1. pseudomorphic Al film on the bare MgO(100) surface: PBEsol (remark: the same calculation in r2SCAN+rVV10 missed its lab check on wetting) energy per atom to add ML 1, referenced to strain-free bulk metal (negative if wetting) 0.86 eV, formation energy per atom of monolayer 2 relative to the unstrained bulk metal 0.12 eV, formation energy per atom of monolayer 3 relative to the unstrained bulk metal 0.06 eV, γ(1 ML/substrate) − γ(bare substrate), with μ_metal = E_bulk 1.57 J/m2, adsorption energy per atom of the first monolayer, free-atom reference (positive = exothermic) 2.94 eV
2. H-passivated Si₀.₇₅Ge₀.₂₅(001)-2×1, except at the reaction site, pseudomorphic to Si with −1.0% in-plane strain, reaction B2H6(g) → BH3* + BH3(g) (dissociative adsorption) at the two atoms of one dimer (bare Si and bare Si), in-plane supercell area 2.36 nm²: ωB97M-V//r²SCAN+rVV10 (remark: not checked against measurements; one random arrangement of the alloy) pre-reaction adsorption energy, negative when bound -0.36 eV, overall reaction energy, from separated reactants to separated products -0.24 eV
3. tetragonal ZrAl₃(112) slab (space group I4/mmm, tetragonal), outer planes as cut: AlZr/Al2/AlZr/Al2 at depths of 0.0/0.7/1.3/2.0 Å, axes: 4.0 × 4.0 × 17.3 Å: rev-vdW-DF2 (remark: not checked against measurements) work function Φ 4.2 eV; vs experiment: ZrAl3 (phase not stated): work function = 3.31 eV (1400 K, approximate)
4. alpha-quartz SiO₂ (space group P3₂21, trigonal), carbon–nitrogen defect pair (C_{O}–N_{O}), charge 0, C1 symmetry, local vibrational mode: the 2nd highest of 2, shared by the defect's C and N, in a phonon gap: r2SCAN fraction of the mode's kinetic energy localized on the defect's C atom 0.31, fraction of the mode's kinetic energy localized on the defect's N atom 0.21, mode kinetic energy fraction on the larger contributor of 2 nearby O atoms 0.14, modal KE fraction (nearby O, lower value of 2) 0.08, fraction of the mode's kinetic energy on a Si atom 1.75 Å from the defect's N atom 0.07, fraction of the mode's kinetic energy on a Si atom 1.88 Å from the defect's C atom 0.05
5. second transition state in the aqueous cleavage of the Si-N bond of Si(OH)2-NH in the ring Si(OH)2NH(SiH2NH)2 (a cluster model of silicon nitride) by HF with H3O⁺, 3 further explicit waters, etchant at 1 mol/L, its parts already together, associative path; at this point: H transfer: ωB97M-V/SMD//B3LYP-D4 Wiberg bond index (WBI) for the Si-N bond to the departing group 0.42, IAO partial charge of the central Si 1.87 e, IAO charge q(N) of the leaving atom -0.95 e
6. ZnO with 50% cation-site Mg doping in the layered-hexagonal (h-BN-type) phase, layers held planar, lattice-matched in plane to wurtzite (0001), biaxially strained by 0%, one SQS supercell (Zn₂₄Mg₂₄O₄₈): r²SCAN+rVV10 crystal volume per cation-sublattice site 20.93 Å^3, c/a 1.412, mean in-plane stress (tensile positive) -22.6 GPa
7. TiCl₄* → TiCl₃* + Cl* on Si-terminated TiSi(210) (b < c < a): rev-vdW-DF2 (remark: this method puts whole depositions too far uphill) reaction energy with each species adsorbed separately -0.14 eV
8. the gas-phase ligand exchange SnCl4 + AlI3 → SnCl3I + AlClI2: r²SCAN-D4 on a saddle from the learned potential OrbMol-v2 (remark: not checked against measurements; DFT didn't confirm this saddle) electronic energy of the singlet transition state relative to the separated reactants -40.2 kJ/mol
9. amorphous WO3 with 4.1 OH per nm² (a model of tungsten's native oxide), reaction Ru(PhEt)(Et-chd) → C16H21Ru* + H* (by C-H scission; Ru(PhEt)(Et-chd) = (1-ethyl-1,4-cyclohexadiene)(ethylbenzene)ruthenium), 1.46 nm² cell: rev-vdW-DF2//r²SCAN+rVV10 (remark: r2SCAN+rVV10 missed its lab check on barriers; a lower path may exist; an electron probably moves on adsorption; crowded by its periodic images; may be too low, as electrons probably enter the slab's coarsely sampled conduction band; one patch of a glass that a learned potential made; the adsorbed molecule is an ion; the path was followed in a higher electronic state) energy barrier with respect to the adsorbed state 1.34 eV
10. layered hexagonal phase of AlN containing zinc at 8.33% and silicon at 8.33% of the cation sites, constrained to stay flat, lattice-matched in plane to wurtzite (0001), biaxially strained by +1%, one SQS supercell (Al₄₀Zn₄Si₄N₄₈): LDA (remark: not checked against measurements) a 3.115 Å, lattice parameter c 4.361 Å
11. polar orthorhombic HfO₂ (space group 29) with a cation-site Ce fraction of 6.25%, (111) film, 0% biaxial strain, Hf₃₀Ce₂O₆₄ SQS cell, homogeneous polarization switching with polar and spacer layers interchanged: HSE06 on r²SCAN+rVV10 geometries (remark: not checked against measurements; may be too low, as this method's own top may lie elsewhere; another path to the same state is lower) energy barrier to polarisation reversal, ΔE_b 51.4 meV per formula unit
12. gaseous PHBr⁺, singlet, cation of: bromohydridophosphorus: ωB97X-D3(BJ) harmonic wavenumber of normal mode 1 of 3 in order of increasing frequency 548 cm⁻¹, harmonic wavenumber of normal mode 2 of 3 in order of increasing frequency 916 cm⁻¹, harmonic wavenumber of normal mode 3 of 3 in order of increasing frequency 2426 cm⁻¹
13. bare NiO(100), reaction Ni(acnac)2* + 2 H* (on O) → Ni vacancy holding 2 H + Ni(acnac)2(g) (acnac = 4-iminopent-2-en-2-olate) at a top Ni atom (originally bonded to 5 O), 1.38 nm² cell: HSE06-D3(BJ)//r²SCAN+rVV10 (remark: not checked against measurements) energy cost of releasing the etch product from the surface into the gas phase 2.80 eV
14. a-In–Ga–Zn–O with cation ratio In:Ga:Zn = 2:1:1, In atom (with a share of the trapped electrons; neighbours O at 2.12, 2.20, 2.27, 2.31 and 2.48 Å; nearest metal In at 2.91 Å; 4.33 Å from the defect) at interstitial H (charge -1; as a hydroxyl; nearest metals Zn at 2.1 Å, Zn at 2.3 Å, Ga at 2.3 Å, In at 2.7 Å and In at 3.0 Å): HSE06 ΔSCF on r²SCAN geometries (remark: not checked against measurements; a learned potential made the glass; it may ionize in a larger cell; metals trap two of the electrons, and in HSE06 such forms are almost never as stable as charge +1; without the cell's charged background, about 0.2 eV higher per unit of positive charge) In 3d XPS binding energy shift vs. the mean over In atoms in the defect-free film -1.13 eV
15. diamond cubic Si (space group Fd3̄m, cubic), gallium–tin defect pair (Ga_{Si}–Sn_{Si}), charge 0, spin 1/2, about C3v symmetry, nucleus: Si with 3 Si at 2.34 to 2.35 Å and 1 Sn at 2.53 Å, 2.53 Å from the atom with the most spin, mean of 3 alike: PBEsol on HSE06 geometries (remark: probably depends on the cell's size) atomic spin population (Voronoi partitioning) 0.021 electrons
16. gaseous tetrakis(tert-butoxo)zirconium (Zr(OtBu)4), O atom (bonded to C and Zr; one of 4 alike), free molecule: HSE06 ΔSCF on r²SCAN+rVV10 geometries (remark: its lab check passed, but lacked some of these elements) vacuum-referenced O 1s core-level binding energy calibrated against one experimental peak 536.09 eV, O 1s binding energy shift relative to O bonded to 2 H in gas-phase H₂O -3.81 eV
17. a Si dangling bond (backed by three Si) near the interface of nitrided SiO2 on Si(001), 1.4 Å into the Si from interface 1: HSE06 (remark: one site in one model) integrated spin density in charge state 0 1 Bohr magnetons, shortest bond distance from the Si atom, to a neighboring Si, charge state 0 2.326 Å, net atomic charge on the Si atom from IAO population analysis, charge state 0 -0.03 e, largest local magnetic moment by Hirshfeld analysis, on Si, charge state 0 0.58 Bohr magnetons
18. SiCH3(ads) → CH3(ads) + Si(ads) on the Ru(0001) surface: rev-vdW-DF2 (remark: not checked against measurements) reaction energy with each species adsorbed separately 0.30 eV
19. clean (110) facet of W, reaction Hf(OtBu)4 → C16H35HfO4* + H* (by C-H scission; Hf(OtBu)4 = tetrakis(tert-butoxo)hafnium), in-plane cell area 1.48 nm²: rev-vdW-DF2//r²SCAN+rVV10 (remark: r2SCAN+rVV10 missed its lab check on barriers) energy barrier with respect to the adsorbed state 0.46 eV, energy of the transition state with respect to the separated reactants -2.23 eV
20. β-Ga₂O₃, germanium–vacancy defect pair (Ge_{Ga}–V_{O}), charge +1, on the O site with 3 Ga at 1.84 to 1.94 Å and the Ga site with 4 O at 1.84 to 1.87 Å, atom: Ga with 3 O at 1.84 to 1.87 Å and 1 Ge at 2.58 Å, 1.7 Å from the defect: r2SCAN net Bader charge on Ga in the ground state 1.61 e, Ga Bader charge variation ΔQ with respect to the perfect lattice -0.30 e
21. polar orthorhombic (Pca21) ZrO₂ with 6.25% Ce on the cation sites, the dopants filling adjacent cation planes in turn, normal to the b axis, zero external stress, Zr₃₀Ce₂O₆₄ periodic cell, one domain, index 1 for the long axis and 3 for the polar axis, pointing along P relative to fluorite: HSE06 (remark: not checked against measurements) piezoelectric strain coefficient d33 -2.1 pm/V, piezoelectric strain coefficient d31 -4.3 pm/V, piezoelectric strain coefficient d32 -2.5 pm/V, piezoelectric strain coefficient d15 -3.9 pm/V, piezoelectric strain coefficient d24 7.5 pm/V, d33,f of a substrate-clamped film along the c axis -4.02 pm/V
22. single Cl adatom on monolayer MoS₂: transition-state theory on PBEsol (remark: the same calculation in r2SCAN+rVV10 missed its lab check on barriers; the prefactor is assumed, and may be tenfold off) surface-diffusion hop rate per path, lowest-barrier direction, 25 °C 2.5e+08 s⁻¹, surface-diffusion hop rate per path, lowest-barrier direction, 100 °C 2.4e+09 s⁻¹, surface-diffusion hop rate per path, lowest-barrier direction, 250 °C 3.4e+10 s⁻¹, surface-diffusion hop rate per path, lowest-barrier direction, 400 °C 1.6e+11 s⁻¹
23. monoclinic ZrO₂ (space group P2₁/c, monoclinic), substitutional rhenium impurity at the zirconium site, total magnetic moment 2 μB for q = +1 and 3 μB for q = 0: r2SCAN (remark: a lower electronic state was found; the host also self-traps holes; such barriers missed their lab check, and real ones can be far lower) ΔE_b for h⁺ capture (Marcus), initial charge state 0 0.20 eV
24. isolated B⁰–Al⁰ atom pair, lowest-energy electronic solution found, vs. two non-interacting atoms: scalar-relativistic PBE0 (remark: not checked against measurements) pair interaction energy at an interatomic distance of 0.7 Å 75.64 eV, pair interaction energy at an interatomic distance of 0.8 Å 49.91 eV, pair interaction energy at an interatomic distance of 0.9 Å 34.41 eV, pair interaction energy at an interatomic distance of 1 Å 24.09 eV, pair interaction energy at an interatomic distance of 1.1 Å 16.64 eV, pair interaction energy at an interatomic distance of 1.2 Å 11.12 eV